{"compound": "Fe4Mn3SnO12", "space_group": "C2/m, no. 12", "method": "PBE+U", "lattice constant a [Å]": 10.65, "lattice constant b [Å]": 7.564, "lattice constant c [Å]": 7.510, "β of the conventional cell [°]": 134.8}
{"compound": "ordered Mg0.125Zn0.875Te", "space_group": "Pm, no. 6", "method": "DFT-PBEsol", "lattice constant a [Å]": 7.472, "lattice constant b [Å]": 4.310, "lattice constant c [Å]": 14.21, "density [g/cm³]": 5.453, "mean distance to the nearest neighbour [Å]": 2.636, "β of the conventional cell [°]": 90.02}
{"compound": "ordered Si0.5Ge0.5", "space_group": "P3m1, no. 156", "system": "+0.5% uniaxial strain parallel to [1-100]", "method": "DFT (LDA)", "lattice constant a [Å]": 3.889, "lattice constant c [Å]": 19.20, "density [g/cm³]": 4.002, "mean distance to the nearest neighbour [Å]": 2.375, "shortest distance from Ge to its first shell of neighbours [Å]": 2.378, "longest distance from Ge to its first shell of neighbours [Å]": 2.445}
{"compound": "LaYCuS4", "space_group": "I4mm, no. 107", "system": "at 10 GPa", "method": "DFT-PBEsol", "lattice constant a [Å]": 4.101, "lattice constant c [Å]": 14.99, "density [g/cm³]": 5.526, "mean distance to the nearest neighbour [Å]": 2.429, "shortest distance from Cu to its first shell of neighbours [Å]": 2.199, "longest distance from Cu to its first shell of neighbours [Å]": 2.213}